* Si(100)-2×1 saturated with one NH2 and one H per dimer (NH2 groups aligned on one side of the row), band of the wag of NH2 bonded to Si (mixed with the Si-N stretch of NH2 bonded to Si; 4 modes per cell), 1.2 nm² cell: rev-vdW-DF2 mean harmonic wavenumber weighted by IR intensity 523 1/cm
* β-Si3N4(0001) with 6.0 NH2/nm² and 6.0 NH/nm², band of the N-H stretch of NH bonded to two Si (the higher in wavenumber of 2 such; one mode per cell) at the reacting site after the step N-H* + Hf(OMe)4 → N-Hf(OMe)3* + MeOH, 1.5 nm² cell: DFT-PBEsol (remark: such values missed their lab check in r2SCAN+rVV10; the product may have lower forms) harmonic frequency 3390 1/cm
* monoclinic HfO2, indium-carbon pair (InHf–CO), charge +3, at a 3-fold site of O, C1 symmetry, local vibrational mode: the 2nd highest of 3: PBEsol at r2SCAN's lattice (remark: its lab check passed, but had no case like this; the structure may be metastable in r2SCAN) harmonic vibrational frequency 956 1/cm
* CuAu-I ordered In0.5Ga0.5As [P-4m2, tetragonal], hydrogen-silicon pair (H(i)–Si(Ga)), In and Ga in alternate (001) planes (the real alloy is mostly random), charge 0, Cs symmetry, local vibrational mode: the 2nd highest of 5, a bend or wag of H across its bond to Si: PBEsol at r2SCAN's lattice harmonic wavenumber for a supercell of 64 lattice sites with single-k-point sampling 835 1/cm